- ScPSe4 (space group C2/m): r²SCAN+rVV10 RMS atomic displacement (Se, a axis, 298 K) 0.114 Å, r.m.s. amplitude of vibration of selenium parallel to the b axis at 298 K 0.136 Å, u_rms of Se along c at 298 K 0.135 Å
- Ti3O3N2 (space group Cm): r2SCAN RMS atomic displacement (Ti, a axis, 298 K) 0.061 Å, r.m.s. amplitude of vibration of titanium parallel to the b axis at 298 K 0.063 Å, u_rms of Ti along c at 298 K 0.064 Å, RMS atomic displacement (O, a axis, 298 K) 0.069 Å, r.m.s. amplitude of vibration of oxygen parallel to the b axis at 298 K 0.100 Å, u_rms of O along c at 298 K 0.067 Å
- RhCuAsO6 (space group P-31c): r2SCAN u_rms of Cu along c at 298 K 0.080 Å, Cu RMS displacement ⊥ c at 298 K 0.069 Å, u_rms of Rh along c at 298 K 0.065 Å, Rh RMS displacement ⊥ c at 298 K 0.057 Å, u_rms of As along c at 298 K 0.069 Å, As RMS displacement ⊥ c at 298 K 0.063 Å
- ZnAlSbTe (space group R3m): r²SCAN+rVV10 u_rms of Zn along c at 298 K 0.116 Å, Zn RMS displacement ⊥ c at 298 K 0.126 Å, u_rms of Al along c at 298 K 0.109 Å, Al RMS displacement ⊥ c at 298 K 0.106 Å, u_rms of Sb along c at 298 K 0.103 Å, Sb RMS displacement ⊥ c at 298 K 0.099 Å
- Sc3InN2 (space group P63/mmc): r2SCAN u_rms of Sc along c at 298 K 0.061 Å, Sc RMS displacement ⊥ c at 298 K 0.060 Å, u_rms of In along c at 298 K 0.070 Å, In RMS displacement ⊥ c at 298 K 0.094 Å, u_rms of N along c at 298 K 0.069 Å, N RMS displacement ⊥ c at 298 K 0.064 Å
- VTmO3 (space group Pnma): r²SCAN+U RMS atomic displacement (O, a axis, 298 K) 0.070 Å, r.m.s. amplitude of vibration of oxygen parallel to the b axis at 298 K 0.077 Å, u_rms of O along c at 298 K 0.074 Å
- Cs2B12Cl12 (space group R-3): r2SCAN u_rms of Cs along c at 298 K 0.234 Å, Cs RMS displacement ⊥ c at 298 K 0.216 Å, u_rms of B along c at 298 K 0.177 Å, B RMS displacement ⊥ c at 298 K 0.166 Å, u_rms of Cl along c at 298 K 0.210 Å, Cl RMS displacement ⊥ c at 298 K 0.210 Å
- GaAgSeS (space group I2_12_12_1): r2SCAN RMS atomic displacement (Se, a axis, 298 K) 0.114 Å, r.m.s. amplitude of vibration of selenium parallel to the b axis at 298 K 0.122 Å, u_rms of Se along c at 298 K 0.134 Å, RMS atomic displacement (S, a axis, 298 K) 0.115 Å, r.m.s. amplitude of vibration of sulfur parallel to the b axis at 298 K 0.115 Å, u_rms of S along c at 298 K 0.127 Å
- Ni9O10 (space group P-1): r²SCAN+U RMS atomic displacement (Ni, a axis, 298 K) 0.060 Å, r.m.s. amplitude of vibration of nickel parallel to the b axis at 298 K 0.059 Å, u_rms of Ni along c at 298 K 0.062 Å, RMS atomic displacement (O, a axis, 298 K) 0.068 Å, r.m.s. amplitude of vibration of oxygen parallel to the b axis at 298 K 0.067 Å, u_rms of O along c at 298 K 0.071 Å
- GaNa2KO3 (space group Pnma): r2SCAN RMS atomic displacement (Ga, a axis, 298 K) 0.073 Å, r.m.s. amplitude of vibration of gallium parallel to the b axis at 298 K 0.072 Å, u_rms of Ga along c at 298 K 0.080 Å, RMS atomic displacement (O, a axis, 298 K) 0.112 Å, r.m.s. amplitude of vibration of oxygen parallel to the b axis at 298 K 0.109 Å, u_rms of O along c at 298 K 0.106 Å
- UCaBa2O6 (space group P2_1/c): r2SCAN RMS atomic displacement (U, a axis, 298 K) 0.060 Å, r.m.s. amplitude of vibration of uranium parallel to the b axis at 298 K 0.061 Å, u_rms of U along c at 298 K 0.062 Å, RMS atomic displacement (O, a axis, 298 K) 0.109 Å, r.m.s. amplitude of vibration of oxygen parallel to the b axis at 298 K 0.120 Å, u_rms of O along c at 298 K 0.112 Å
- Ta2Mg3O8 (space group C2/c): r2SCAN RMS atomic displacement (O, a axis, 298 K) 0.088 Å, r.m.s. amplitude of vibration of oxygen parallel to the b axis at 298 K 0.092 Å, u_rms of O along c at 298 K 0.091 Å
- AlAuTi (space group P6_3/mmc): r2SCAN u_rms of Ti along c at 298 K 0.075 Å, Ti RMS displacement ⊥ c at 298 K 0.078 Å, u_rms of Au along c at 298 K 0.102 Å, Au RMS displacement ⊥ c at 298 K 0.071 Å, u_rms of Al along c at 298 K 0.125 Å, Al RMS displacement ⊥ c at 298 K 0.075 Å
- NaSmSe2 (space group R-3m): r²SCAN+rVV10 u_rms of Na along c at 298 K 0.129 Å, Na RMS displacement ⊥ c at 298 K 0.142 Å, u_rms of Sm along c at 298 K 0.108 Å, Sm RMS displacement ⊥ c at 298 K 0.085 Å, u_rms of Se along c at 298 K 0.099 Å, Se RMS displacement ⊥ c at 298 K 0.093 Å
- NiP2O6 (space group C2/c): r²SCAN+U RMS atomic displacement (O, a axis, 298 K) 0.095 Å, r.m.s. amplitude of vibration of oxygen parallel to the b axis at 298 K 0.098 Å, u_rms of O along c at 298 K 0.096 Å
- CaCu5-type Fe5Y (space group P6/mmm): r2SCAN u_rms of Y along c at 298 K 0.091 Å, Y RMS displacement ⊥ c at 298 K 0.071 Å, u_rms of Fe along c at 298 K 0.068 Å, Fe RMS displacement ⊥ c at 298 K 0.086 Å
- CuMg2AlSe4 (space group I-42m): r2SCAN u_rms of Se along c at 298 K 0.104 Å, Se RMS displacement ⊥ c at 298 K 0.105 Å
- Na3Y2ScSe6 (space group C2/m): r²SCAN+rVV10 RMS atomic displacement (Na, a axis, 298 K) 0.139 Å, r.m.s. amplitude of vibration of sodium parallel to the b axis at 298 K 0.138 Å, u_rms of Na along c at 298 K 0.127 Å, RMS atomic displacement (Y, a axis, 298 K) 0.086 Å, r.m.s. amplitude of vibration of yttrium parallel to the b axis at 298 K 0.086 Å, u_rms of Y along c at 298 K 0.101 Å
- CaAl6S4O28H12 (space group R-3m): r²SCAN+rVV10 u_rms of S along c at 298 K 0.065 Å, S RMS displacement ⊥ c at 298 K 0.071 Å, u_rms of O along c at 298 K 0.087 Å, O RMS displacement ⊥ c at 298 K 0.085 Å
- V3GaCoSe8 (space group R3m): r2SCAN u_rms of Se along c at 298 K 0.087 Å, Se RMS displacement ⊥ c at 298 K 0.086 Å
- Zn2Al3CrO8 (space group R-3m): r²SCAN+U u_rms of Zn along c at 298 K 0.065 Å, Zn RMS displacement ⊥ c at 298 K 0.065 Å, u_rms of Al along c at 298 K 0.060 Å, Al RMS displacement ⊥ c at 298 K 0.057 Å, u_rms of Cr along c at 298 K 0.048 Å, Cr RMS displacement ⊥ c at 298 K 0.055 Å
- monazite-type LaAsO4: r2SCAN RMS atomic displacement (O, a axis, 298 K) 0.096 Å, r.m.s. amplitude of vibration of oxygen parallel to the b axis at 298 K 0.105 Å, u_rms of O along c at 298 K 0.098 Å
- AgYSe2 (space group P2_12_12_1): r2SCAN RMS atomic displacement (Se, a axis, 298 K) 0.104 Å, r.m.s. amplitude of vibration of selenium parallel to the b axis at 298 K 0.105 Å, u_rms of Se along c at 298 K 0.104 Å
- ScRa2O3F (space group I4mm): r2SCAN u_rms of Ra along c at 298 K 0.081 Å, Ra RMS displacement ⊥ c at 298 K 0.086 Å, u_rms of Sc along c at 298 K 0.085 Å, Sc RMS displacement ⊥ c at 298 K 0.068 Å, u_rms of O along c at 298 K 0.103 Å, O RMS displacement ⊥ c at 298 K 0.094 Å